DFT results

r²SCAN+rVV10 gives CePu3Br8 [C2/m, #12] a D(EF) with spin-orbit interaction of 0.35 per eV per atom.
r²SCAN gives Th [Im-3m] a D(EF) with spin-orbit interaction of 1.33 per eV per atom.